Calculated properties

formula & system & method & remark & Ru 3d5/2 core-level shift with respect to the substrate line [eV] \\
\hline
bare (110) face of RuAl & surface Ru atom (bonded to 6 Al and 4 Ru, and to 2 C of the adsorbate; 0.2 Å above the adsorbate-free surface's top heavy atom; one of 2 alike) beside intact adsorbed CpH, coverage 1.00 per nm² & PBEsol ΔSCF on r2SCAN+rVV10 geometries & its lab check passed, but had no case like this & 0.27 \\